## amorphous HfO$_2$ with a surface OH density of 6.7 nm⁻², surface Hf atom (bonded to 6 O, and to O of the adsorbate; 3.1 Å below the adsorbate-free surface's top heavy atom) beside intact adsorbed SOCl2, coverage 0.84 per nm²
r²SCAN ΔSCF on r²SCAN+rVV10 geometries results
remark: its lab check passed, but had no case like this; one small patch, and a learned potential made the glass; at best metastable, as a reacted form is lower; less sure for a transition metal in a compound
Hf 4f7/2 relative binding energy (substrate line set to zero): 0.41 eV
initial-state Hf 4f7/2 chemical shift referenced to the substrate signal: 0.27 eV
Hf 4f7/2 final-state shift vs. the substrate line: 0.14 eV